{"compound": "chalcopyrite AgGaS2", "system": "neutral point defect Ag_Ga, 32-atom supercell", "method": "revPBE", "remark": "doubtful: the moment doesn't fit the electron count, so bands are partly filled on this k-mesh", "net spin moment of the cell [μB]": 0.603, "largest spin moment on one atom [μB]": 0.055}
{"compound": "ordered GeS0.5Se1.5", "space_group": "C2", "system": "point defect P_Se (site 1 of 2), +2% biaxial strain in the (100) plane ({001} in the parent tetragonal cell), 1/18 doping", "method": "GGA-PBE", "net spin moment of the cell [μB]": 1, "largest spin moment on one atom [μB]": 0.284}
{"compound": "GeSi2N4", "space_group": "Cc", "system": "point defect C_N (site 4 of 4), on 1 of 16 sublattice sites", "method": "r²SCAN", "net spin moment of the cell [μB]": 1, "largest spin moment on one atom [μB]": 0.382}
{"compound": "ordered In0.5Ga0.5S", "space_group": "P-6m2", "system": "neutral point defect H_i, 32-atom supercell", "method": "PBE+D3(BJ)", "remark": "doubtful: the moment doesn't fit the electron count, so bands are partly filled on this k-mesh", "net spin moment of the cell [μB]": 0.553, "largest spin moment on one atom [μB]": 0.020}